DFT results

Task: estimate the PBEsol+SOC result for Er2ScInO (P4/mmm).
Answer: net magnetic moment μ 0.88 μB/atom

Task: estimate the HSE06 result for CoFCl (P2_1/m).
Answer: net magnetic moment μ 1.00 μB/atom

Q: What does rev-vdW-DF2 give for GST124 (R3m) (-2% biaxial strain in the (0001) plane)?
A: The strain energy Es is 6.097 meV/atom and the mean in-plane stress (negative in compression) is -1.553 GPa.

Task: estimate the PET-OMat-S (machine-learned potential) result for Sc3Zn2Ga (P-3m1) (+0.8% biaxial strain in the (0001) plane).
Answer: mean atomic volume 19.1 A^3/atom